Simulation summary

## tetragonal ordered Hf0.2Ti0.8N (space group I4/mmm), +2.25% uniaxial strain along [110], other dimensions held
PBEsol results
density of states N(E) averaged over approximately E_F ± 0.2 eV: 0.421 states/eV per atom
energy relative to the unstrained structure: 8.902 meV per atom
uniaxial stress (+ tensile, − compressive): 12.17 GPa